Calculated properties

Calculations on HfTiRu2H6 (Amm2, no. 38) with DFT (r2SCAN) yield a nearest-neighbour Ru–H distance of 1.67 Å, a nearest-neighbour Ti–H distance of 2.14 Å and a nearest-neighbour Hf–H distance of 2.20 Å. With DFT (r2SCAN), we obtain for ZrIrGa (Pnma, no. 62) an electronic DOS at the Fermi energy of 0.49 per eV per atom. With DFT (r2SCAN), we obtain for Y2TaRu5Si2 (P4/mbm, no. 127) an elastic constant C11 of 326 GPa, an elastic constant C12 of 146 GPa, an elastic constant C13 of 125 GPa, an elastic constant C33 of 369 GPa, an elastic constant C44 of 105 GPa and an elastic constant C66 of 124 GPa. With DFT (r2SCAN), we obtain for NiRhZn (P-3m1, no. 164) a Bader volume averaged over Ni sites of 11.3 Å³, a Bader volume averaged over Rh sites of 15.7 Å³ and a Bader volume averaged over Zn sites of 10.6 Å³. Calculations on Sr2PdAmO6 (P21/c, no. 14) with DFT (r2SCAN) yield a local magnetic moment on Pd of 0.11 μB and a local magnetic moment on Am of 4.45 μB. With r2SCAN+rVV10, we obtain for Rb3Ac2PuTe6 (C2/m, no. 12) a size of the spin moment per plutonium atom with spin-orbit interaction included of 4.82 μB and a net μ_spin (SOC) of 4.87 μB per formula unit. Calculations on NaNi(SO4)F·2H2O (P21/m, no. 11) with r2SCAN+U yield an electron effective mass m_n* (density of states) of 21 m0, a CB effective density of states at room temperature of 2.3e+21 cm^-3, an energy separation to the next conduction band of the same spin of 0.14 eV, an effective mass of holes of 6.8 m0, a density-of-states mass m_d* for holes of 6.6 m0 and a valence band effective density of states N_v at room temperature of 4.2e+20 cm^-3. Calculations on La2PdSn3 (Pmm2, no. 25) with DFT (r2SCAN) yield a ⟨ε_2^inter⟩ (800–2500 nm) of 31. Calculations on Ge3(PO4)F3 (P1, no. 1) with DFT (r2SCAN) yield an electron effective mass of 1.50 m0. With DFT (r2SCAN), we obtain for Hf2MoB2 (P4/mbm, no. 127) an ε″ (interband, 0.5 eV) of 45, an ε″ (interband, 0.75 eV) of 36, an ε″ (interband, 1 eV) of 31, an ε″ (interband, 1.25 eV) of 28, an ε″ (interband, 1.5 eV) of 20 and an ε″ (interband, 2 eV) of 13. Calculations on La2Mg2Co (P4/mmm) with DFT (r2SCAN) yield a volume dependence of the magnetic moment, ∂ln m/∂ln V of 4.24 and a hydrostatic bulk modulus of 42.8 GPa. Calculations on Na2CoCl2F2 (C2/m, no. 12) with r2SCAN+U yield a magnetization of 0.29 T. Calculations on Ti3InCN (P-3m1, no. 164) with DFT (r2SCAN) yield an unscreened Drude plasma energy of 2.51 eV, a smallest principal Drude plasma energy ħω_p of 1.33 eV, a lowest plasmon frequency of 14.34 eV, a solar absorptance at zero transmittance of 45 %, a light transmittance τ_v of a 10 nm layer of 23 % and a width of the hyperbolic region of 0.00 eV. Calculations on Eu3In2P4 (Pnnm, no. 58) with r2SCAN+rVV10 yield a Eu 5d partial density of states at the Fermi level per eV per Eu atom of 0.077, a Eu 4f partial density of states at the Fermi level per eV per Eu atom of 0.23, an In 5s partial density of states at the Fermi level per eV per In atom of 0.026, an In 5p partial density of states at the Fermi level per eV per In atom of 0.019 and a P 3p partial density of states at the Fermi level per eV per P atom of 0.046. With DFT (r2SCAN), we obtain for La2PtCuAs2O2 (P-4m2) a reflectance at a wavelength of 450 nm of 36 %, a reflectance at a wavelength of 550 nm of 29 %, a reflectance at a wavelength of 633 nm of 17 % and a reflectance at a wavelength of 650 nm of 15 %. With DFT (r2SCAN), we obtain for Ca2Cu4Al5 (Fmmm) an ε″ (interband, 3 eV) of 12 and an ε″ (interband, 5 eV) of 4.9. Calculations on La6Sn2ON (Fm-3m, no. 225) with r2SCAN+rVV10 yield a La 5d partial density of states at the Fermi level per eV per La atom of 0.95, a La 4f partial density of states at the Fermi level per eV per La atom of 0.17, a Sn 5s partial density of states at the Fermi level per eV per Sn atom of 0.012, a Sn 5p partial density of states at the Fermi level per eV per Sn atom of 0.28, an O 2p partial density of states at the Fermi level per eV per O atom of 0.046 and a N 2p partial density of states at the Fermi level per eV per N atom of 0.063. Calculations on LiHCO3 (P-1, no. 2) with r2SCAN+rVV10 yield an electron effective mass of 3.10 m0. With r2SCAN+rVV10, we obtain for matlockite-type BaIF (P4/nmm, no. 129) an electron effective mass m_n* (density of states) of 0.51 m0, a CB effective density of states at room temperature of 9.1e+18 cm^-3, an energy difference between the first and second conduction bands of 0.57 eV, an effective mass of holes of 1.8 m0, a density-of-states mass m_d* for holes of 3.7 m0 and a valence band effective density of states N_v at room temperature of 1.8e+20 cm^-3. Calculations on L12-ordered Fe3Pt with DFT (r2SCAN) yield a net magnetization of 2.3 Bohr magnetons per atom. In experiments on it, the saturation moment per atom is 2.2 μB (Cu3Au (L1_2) type, ordered, extrapolated to 0 K, magnetization). Calculations on La2CoAl4Ge2 (I4/mmm, no. 139) with DFT (r2SCAN) yield a La 5d partial density of states at the Fermi level per eV per La atom of 0.51, a La 4f partial density of states at the Fermi level per eV per La atom of 0.083, a Co 3d partial density of states at the Fermi level per eV per Co atom of 0.25, an Al 3p partial density of states at the Fermi level per eV per Al atom of 0.081, a Ge 4s partial density of states at the Fermi level per eV per Ge atom of 0.007 and a Ge 4p partial density of states at the Fermi level per eV per Ge atom of 0.18. With DFT (r2SCAN), we obtain for SrRuRhB2 (I-4m2, no. 119) a ΔE_f of -0.5 eV atom⁻¹. Calculations on IrS4 (P21/c, no. 14) with r2SCAN+rVV10 yield a reflectance at a wavelength of 450 nm of 31 %, a reflectance at a wavelength of 550 nm of 31 %, a reflectance at a wavelength of 633 nm of 28 % and a reflectance at a wavelength of 650 nm of 27 %. Calculations on Rb2LaDySe4 (P2/m, no. 10) with r2SCAN+rVV10 shifted to the HSE06 gap yield a long-wavelength index of refraction of 2.25, a high-frequency dielectric constant of 5.07, a real refractive index (589 nm) of 2.40, a long-wavelength birefringence of 0.116, a Δn(589 nm) of 0.160 and an Abbe coefficient of 11. With r2SCAN+rVV10, we obtain for VOF3 (P212121) an electron effective mass m_n* (density of states) of 25 m0, a CB effective density of states at room temperature of 3.1e+21 cm^-3, an energy difference between the first and second conduction bands of 0.00 eV, an effective mass of holes of 5.8 m0, a density-of-states mass m_d* for holes of 5.7 m0 and a valence band effective density of states N_v at room temperature of 3.4e+20 cm^-3. Calculations on AgCoF4 (C2/m, no. 12) with hybrid DFT (HSE06) yield a size of the largest magnetic moment inside any cobalt atomic sphere of 3.12 μB and a size of the largest magnetic moment inside any fluorine atomic sphere of 0.18 μB. With hybrid DFT (HSE06), we obtain for BiGaO3 (Pmc21, no. 26) a calculated band-gap energy of 3.6 eV. Calculations on FrAl(SO4)2 (P-3, no. 147) with DFT (r2SCAN) yield a Bader volume averaged over Fr sites of 40.8 Å³, a Bader volume averaged over Al sites of 3.2 Å³, a Bader volume averaged over S sites of 3.4 Å³ and a Bader volume averaged over O sites of 15.4 Å³. Calculations on KMn(PO4)2 (P-1, no. 2) with r2SCAN+U yield a local magnetic moment on Mn of 2.60 μB. Calculations on CaAl (Pmmn) with DFT (r2SCAN) yield an Al 3p PDOS per atom integrated over occupied states of 2.9 and a centroid of the occupied Al 3p PDOS (E_F = 0) of -2.20 eV. With hybrid DFT (HSE06), we obtain for Ca2AcUO6 (R3, no. 146) a size of the largest magnetic moment inside any uranium atomic sphere of 0.89 μB. Calculations on alpha-C2H2O4 with r2SCAN+rVV10 yield an elastic constant C44 of 11.6 GPa, an elastic constant C55 of 19.5 GPa and an elastic constant C66 of 44.7 GPa.